Computed values

We ran PET-MAD, by classical dynamics at 300 K on YRhB4 [Cmmm] (temperature: 1200) and found that its linear thermal expansion at 300 K in dynamics under a universal potential is 8.7 10⁻⁶/K.
We ran PET-MAD, by classical dynamics at 300 K on La2IrI [R-3m] (temperature: 1200) and found that its linear thermal expansion at 300 K in dynamics under a universal potential is 15.8 10⁻⁶/K.